Computed values

Compound, System, Theory, Remark, Switching barrier [meV per formula unit]
polar Pca2₁ ZrO2 with cation-site fractions of 3.12% Al and 3.12% Ta, "stress-free, one quasi-random Zr30AlTaO64 cell, lowest unconstrained path found for polarization reversal in 32 formula units", DFT-PBEsol, not checked against measurements, 23.8
orthorhombic Pca2₁ HfO2, "(101) film at -3% biaxial strain, lowest unconstrained path found for polarization reversal in 32 formula units", DFT (LDA), not checked against measurements; the path passes a structure below both polar states; the saddle is unconfirmed; its saddle is one of uniform reversal, 29.7